aluminium tantalate (space group C2/m, no. 12), -1.5% uniaxial deformation along [010] / DFT (r2SCAN) / longest Ta bond length in the first coordination shell: 2.284 angstrom / avg. transverse strain ε_T: 0.399 %
CrTaTe4 (space group P2/m, no. 10), +1% uniaxial deformation along [010] / rev-vdW-DF2 / longest Ta bond length in the first coordination shell: 2.805 angstrom / avg. transverse strain ε_T: -0.413 %